Computed values

[PBEsol ΔSCF on r²SCAN+rVV10 geometries] bare non-crystalline InGaZnO4, C atom (in C9H17N2Zr; bonded to H, 2 C and Zr; one of 5 alike) of reacted ZrCp(NMe2)3 (split into C9H17N2Zr (on O and Zn) and C2H6N (on Ga)), coverage 0.86 per nm² (remark: its lab check passed, but had no case like this; one small patch, and a learned potential made the glass; other products may be lower): C 1s BE (vs. E_vac of the adsorbate-free surface, one-point calibration to experiment) = 291.19 eV
[rev-vdW-DF2//r²SCAN+rVV10] hydroxylated (101) surface of α-cristobalite SiO2, 4.9 OH nm⁻², all single silanols, reaction O-Hf(C5H5)(NMe2)2* + NH3 → O-Hf(C5H5)(NH2)(NMe2)* + HNMe2 (co-reactant's ligand exchange; following O-H* + HfCp(NMe2)3 → O-Hf(C5H5)(NMe2)2* + HNMe2; the grafted Hf is bonded to one O of the surface), 1.63 nm² cell (remark: not checked against measurements; other bonds change too): energy change on going from the separated reactants to the separated products = 0.06 eV, ΔE_rxn from the separated reactants to the adsorbed products, prior to desorption = -0.29 eV, E_des (product) = 0.35 eV